Calculated properties

Formula & Space group & Method & Result \\
\hline
Cs4Pt & Cmcm & r2SCAN & crystal density 3.03 g/cm3; decomposition energy (negative if stable) 28 meV per atom; cohesive energy 1.74 eV atom⁻¹; density of states at the Fermi energy 0.71 per eV per atom \\
KOF & No. 107 & r2SCAN+rVV10 & crystal density 2.55 g/cm3; decomposition energy (negative if stable) 760 meV per atom; cohesive energy 2.79 eV atom⁻¹ \\
ordered KTl2LaSe0.25S2.75 & No. 6 & r2SCAN+rVV10 & crystal density 5.32 g/cm3; decomposition energy (negative if stable) 28 meV per atom; cohesive energy 4.11 eV atom⁻¹ \\
tungsten iron boride (WFe2B3) & No. 63 & r2SCAN & crystal density 10.02 g/cm3; cohesive energy 6.25 eV atom⁻¹; density of states at the Fermi energy 0.326 per eV per atom \\
GaInSe3S2 & No. 9 & r2SCAN & crystal density 4.32 g/cm3; decomposition energy (negative if stable) 60 meV per atom; cohesive energy 3.16 eV atom⁻¹ \\
ordered GaTe0.25Se0.75 & No. 156 & r2SCAN+D4 & crystal density 5.11 g/cm3; decomposition energy (negative if stable) 25 meV per atom \\
MgGa4 intermetallic & No. 164 & r2SCAN+rVV10 & crystal density 5.49 g/cm3; decomposition energy (negative if stable) 169 meV per atom; cohesive energy 2.72 eV atom⁻¹; density of states at the Fermi energy 0.34 per eV per atom \\
HgRb2SiTe4 & No. 5 & r2SCAN+rVV10 & crystal density 4.95 g/cm3; cohesive energy 2.76 eV atom⁻¹ \\
cesium nickel phosphide (CsNi2P2) & No. 12 & r2SCAN & crystal density 4.89 g/cm3; decomposition energy (negative if stable) -53 meV per atom; cohesive energy 3.97 eV atom⁻¹; density of states at the Fermi energy 0.27 per eV per atom \\
GaAl2Bi2 intermetallic & No. 82 & r2SCAN & crystal density 5.87 g/cm3; decomposition energy (negative if stable) 140 meV per atom; cohesive energy 2.79 eV atom⁻¹; density of states at the Fermi energy 0.48 per eV per atom \\
Ba3Hg5 intermetallic & No. 193 & r2SCAN & crystal density 8.26 g/cm3; decomposition energy (negative if stable) 151 meV per atom; cohesive energy 1.49 eV atom⁻¹; density of states at the Fermi energy 0.81 per eV per atom \\
BiLuTeO6 & No. 19 & r2SCAN & crystal density 8.36 g/cm3; cohesive energy 4.86 eV atom⁻¹ \\
Ni5Cu2Be5Zn2 & P4mm & r2SCAN & crystal density 7.27 g/cm3; decomposition energy (negative if stable) 18 meV per atom; cohesive energy 4.12 eV atom⁻¹; density of states at the Fermi energy 0.34 per eV per atom \\
In3O4 & Fd-3m & r2SCAN & crystal density 6.82 g/cm3; decomposition energy (negative if stable) 116 meV per atom; cohesive energy 4.28 eV atom⁻¹; density of states at the Fermi energy 0.19 per eV per atom \\
magnesium gallium oxide (Mg3GaO) & No. 221 & PBEsol & crystal density 3.45 g/cm3; decomposition energy (negative if stable) 190 meV per atom; density of states at the Fermi energy 0.32 per eV per atom \\
AlNaSi3As2 & No. 160 & r2SCAN & crystal density 2.95 g/cm3; decomposition energy (negative if stable) 62 meV per atom; cohesive energy 3.78 eV atom⁻¹ \\